{"formula": "amorphous HfO2 with 6.7 OH/nm²", "case": "reaction O-H* + Hf(NO3)4 → O-Hf(NO3)3* + HNO3 at a full inhibitor layer of aniline (bound by aniline + OH* → C6H6N* + H2O; 4.2 per nm²), 1.19 nm² cell", "xc": "r²SCAN+rVV10", "remark": "not checked against measurements; a surface atom is drawn up, over an unknown barrier; from a constrained structure, not a true saddle; one patch of a glass that a learned potential made; the top may be a constrained point on the way into the layer", "TS energy relative to separated reactants [eV]": 1.39, "shift of the transition-state energy by the inhibitor, inhibited less uninhibited surface, each at its best site [eV]": 2.96}
{"formula": "bare (111) face of copper", "case": "reaction Si2Cl6 → Si2Cl5* + Cl* at a full inhibitor layer of aniline (bound by aniline → C6H6N* + ½ H2; 5.4 per nm²), less one molecule per cell,, 1.48 nm² cell", "xc": "optB88-vdW//r²SCAN+rVV10", "remark": "not checked against measurements; the inhibitors move aside, over an unknown barrier", "energy of the adsorbed products relative to the separated reactants [eV]": 1.04}
{"formula": "amorphous SiO2 surface with an OH density of 4.1 nm⁻² and chemisorbed O-Co(C5H5)* formed when cobaltocene reacts at O-H* and releases CpH", "case": "reaction Co(C5H5)* + H2 → CoH* + CpH, 1.45 nm² cell", "xc": "HSE06-D3(BJ)//r²SCAN+rVV10", "remark": "not checked against measurements; one patch of a glass that a learned potential made; the precursor's own reaction is doubtful; the slab has a lower form", "energy of the adsorbed products relative to the separated reactants [eV]": 0.61, "overall reaction energy, separated reactants to separated products [eV]": 1.88, "desorption energy of the gaseous by-product [eV]": 1.27}
{"formula": "bare TiN(100)", "case": "reaction [C6H6N]* + NiCp2 → C5H5* + [C6H6N]Ni(C5H5) (NiCp2 = bis(cyclopentadienyl)nickel) at a full inhibitor layer of aniline (bound by aniline → C6H6N* + ½ H2; 4.5 per nm²), 1.78 nm² cell", "xc": "optB88-vdW//r²SCAN+rVV10", "remark": "not checked against measurements; a structure isn't fully relaxed; from a constrained structure, not a true saddle", "TS energy relative to separated reactants [eV]": 3.89}
{"formula": "bare (0001) face of ruthenium", "case": "reaction Al(iBu)3 → Al(iBu)2* + iBu* (Al(iBu)3 = triisobutylaluminium) at a full inhibitor layer of aniline (bound by aniline → C6H6N* + ½ H2; 1.9 per nm²), less one molecule per cell,, 1.57 nm² cell", "xc": "optB88-vdW//r²SCAN+rVV10", "remark": "not checked against measurements; from a constrained structure, not a true saddle", "TS energy relative to separated reactants [eV]": -2.21}
{"formula": "bare W(110)", "case": "reaction HfCp(NMe2)3 → C11H22HfN3* + H* (by C-H scission; HfCp(NMe2)3 = (cyclopentadienyl)tris(dimethylamido)hafnium) at a full inhibitor layer of aniline (bound by aniline → C6H6N* + ½ H2; 2.7 per nm²), 1.48 nm² cell", "xc": "optB88-vdW//r²SCAN+rVV10", "remark": "not checked against measurements; a product has no bond to the surface, and might desorb", "energy of the adsorbed products relative to the separated reactants [eV]": -0.15}
{"formula": "native-oxide model for ruthenium consisting of a disordered RuO2 layer on Ru(0001) with 3.8 OH per square nanometre", "case": "reaction Ta(NMe2)5 → C10H29N5Ta* + H* (by C-H scission; Ta(NMe2)5 = pentakis(dimethylamido)tantalum), 1.57 nm² cell", "xc": "rev-vdW-DF2//r²SCAN+rVV10", "remark": "not checked against measurements; its electronic state is in doubt; one patch of a glass that a learned potential made; other bonds change too", "energy of the adsorbed products relative to the separated reactants [eV]": -1.06}
{"formula": "m-ZrO2(-111) hydroxylated with 4.5 bridging OH nm⁻²", "case": "MoCl5 adsorbed on a full inhibitor layer of ethanol (bound by EtOH + OH* → C2H5O* + H2O; 4.5 per nm²), 1.33 nm² cell", "xc": "HSE06-D3(BJ)//r²SCAN+rVV10", "remark": "not checked against measurements", "adsorption energy of the intact molecule, negative when bound [eV]": -0.80}
{"formula": "amorphous MoO3 with 4.1 OH per nm² (a model of molybdenum's native oxide)", "case": "reaction O-H* + Ru(tmm)(CO)3 → O-Ru(CO)3(tmm·H)* (Ru(tmm)(CO)3 = tricarbonyl(trimethylenemethane)ruthenium) at a full inhibitor layer of bis(dimethylamino)dimethylsilane (bound by SiMe2(NMe2)2 + H* → SiC4H12N* + C2H7N; 2.0 per nm²), 1.46 nm² cell, gas at 10 Pa", "xc": "transition-state theory on rev-vdW-DF2//r²SCAN+rVV10", "remark": "not checked against measurements; a structure isn't fully relaxed; from a constrained structure, not a true saddle; one patch of a glass that a learned potential made; the product can fall back, so it assumes a further step that takes 1 s; with estimated vibrations", "lg(r_net / s⁻¹) per site, competing pathways excluded, T = 150 °C": -16.5, "lg(r_net / s⁻¹) per site, competing pathways excluded, T = 250 °C": -15.9, "lg(r_net / s⁻¹) per site, competing pathways excluded, T = 350 °C": -15.5}
{"formula": "bare (110) face of molybdenum", "case": "reaction MoO2Cl2 → MoO2Cl2* (between the inhibitors) at a full inhibitor layer of pyridine (bound by pyridine → C5H4N* + ½ H2; 4.6 per nm²), 1.54 nm² cell, gas at 10 Pa", "xc": "transition-state theory on r²SCAN+rVV10", "remark": "not checked against measurements; from a constrained structure, not a true saddle; the adsorbed precursor is ionized, so this holds only at about one per cell; the inhibitors move aside, over an unknown barrier; the top may be a constrained point on the way into the layer; the top may be too high; with estimated vibrations", "log10(ν / s⁻¹) of the reaction out of the adsorbed state at 400 °C": 11.8}
{"formula": "NH2/H-terminated Si(100)-(2×1) (one of each per dimer, all NH2 on the same side of the dimer row)", "case": "Mo(CO)6 adsorbed, 1.18 nm² cell, gas at 10 Pa", "xc": "transition-state theory on r²SCAN+rVV10", "remark": "not checked against measurements", "log10(equilibrium coverage) of the molecularly adsorbed species at 250 °C, as a fraction of sites and with reactions neglected": -9.2}